DFT results

r2SCAN+rVV10 run on OH-terminated amorphous SiO2 (4.1 OH nm⁻²), reaction O-H* + Ru(EtCp)(dmpd) → O-Ru(EtCp)* + Hdmpd (Ru(EtCp)(dmpd) = (2,4-dimethylpentadienyl)(ethylcyclopentadienyl)ruthenium) at a full inhibitor layer of bis(dimethylamino)dimethylsilane (bound by SiMe2(NMe2)2 + H* → SiC4H12N* + C2H7N; 2.1 per nm²), 1.45 nm² cell (remark: not checked against measurements; one patch of a glass that a learned potential made; the slab has a lower form) finished: transition-state level, with the zero of energy at the separated reactants = 0.43 eV, transition-state energy relative to the adsorbed state = 1.24 eV, transition-state destabilization by the inhibitor (positive if raised), inhibited minus uninhibited surface at their respective best sites = 0.99 eV, reaction energy with the products still adsorbed, referenced to the separated reactants = 0.14 eV, overall energy change of reaction from isolated reactants to isolated products = 1.71 eV
rev-vdW-DF2//r2SCAN+rVV10 run on clean ruthenium (0001) surface, reaction MoCl5 → MoCl4* + Cl* at a full inhibitor layer of trimethoxy(propyl)silane (bound by Si(nPr)(OMe)3 → SiC6H15O3* + ½ H2; 1.9 per nm²), less one molecule per cell,, 1.57 nm² cell (remark: not checked against measurements) finished: transition-state level, with the zero of energy at the separated reactants = -5.28 eV, transition-state energy relative to the adsorbed state = 0.17 eV, transition-state destabilization by the inhibitor (positive if raised), inhibited minus uninhibited surface at their respective best sites = -0.20 eV
HSE06-D3(BJ)//r2SCAN+rVV10 run on amorphous Si3N4 with 4.3×10¹⁴ cm⁻² NH2 and 4.3×10¹⁴ cm⁻² NH, reaction N-H* + HfCl4 → N-HfCl3* + HCl at a full inhibitor layer of dichlorodimethylsilane (bound by SiMe2Cl2 + H* → SiC2H6Cl* + HCl; 2.6 per nm²), less one molecule per cell,, 1.16 nm² cell (remark: not checked against measurements; from a constrained structure, not a true saddle; its edge-sharing tetrahedra may be unusually reactive; one patch of a glass that a learned potential made; the products lie above the transition state; the slab has a lower form) finished: transition-state level, with the zero of energy at the separated reactants = -0.76 eV, transition-state destabilization by the inhibitor (positive if raised), inhibited minus uninhibited surface at their respective best sites = 0.74 eV
rev-vdW-DF2//r2SCAN+rVV10 run on OH-terminated amorphous Al2O3 (7.2 OH nm⁻²), reaction MoCl5 → MoCl4* + Cl* at a full inhibitor layer of trichloro(propyl)silane (bound by Si(nPr)Cl3 + H* → SiC3H7Cl2* + HCl; 2.7 per nm²), less one molecule per cell,, 1.11 nm² cell (remark: not checked against measurements; one patch of a glass that a learned potential made; the slab has a lower form) finished: transition-state level, with the zero of energy at the separated reactants = 0.00 eV, transition-state energy relative to the adsorbed state = 1.15 eV, transition-state destabilization by the inhibitor (positive if raised), inhibited minus uninhibited surface at their respective best sites = 1.41 eV, reaction energy with the products still adsorbed, referenced to the separated reactants = -0.46 eV
optB88-vdW//r2SCAN+rVV10 run on clean tungsten (110) surface, reaction Ta(NtBu)(NMe2)3 → Ta(NtBu)(NMe2)2* + NMe2* (Ta(NtBu)(NMe2)3 = (tert-butylimido)tris(dimethylamido)tantalum) at a full inhibitor layer of aniline (bound by aniline → C6H6N* + ½ H2; 2.0 per nm²), 1.48 nm² cell (remark: not checked against measurements) finished: transition-state level, with the zero of energy at the separated reactants = -0.47 eV, transition-state energy relative to the adsorbed state = 0.79 eV, transition-state destabilization by the inhibitor (positive if raised), inhibited minus uninhibited surface at their respective best sites = 3.25 eV, reaction energy with the products still adsorbed, referenced to the separated reactants = -1.29 eV
rev-vdW-DF2//r2SCAN+rVV10 run on clean copper (111) surface, reaction [C5H9O2]* + HfCl4 → Cl* + [C5H9O2]HfCl3* at a full inhibitor layer of pivalic acid (bound by tBuCOOH → C5H9O2* + ½ H2; 3.4 per nm²), 1.48 nm² cell (remark: not checked against measurements; the top may be a constrained point on the way into the layer) finished: transition-state level, with the zero of energy at the separated reactants = 0.52 eV
r2SCAN+rVV10 run on bare TiN(100), reaction Mo(PhEt)2 → Mo(PhEt)* + PhEt* (Mo(PhEt)2 = bis(ethylbenzene)molybdenum) at a full inhibitor layer of butanal (bound by butanal → C4H7O* + ½ H2; 5.6 per nm²), less one molecule per cell,, 1.78 nm² cell (remark: not checked against measurements; from a constrained structure, not a true saddle) finished: transition-state level, with the zero of energy at the separated reactants = 7.54 eV, transition-state energy relative to the adsorbed state = 8.46 eV, transition-state destabilization by the inhibitor (positive if raised), inhibited minus uninhibited surface at their respective best sites = 7.56 eV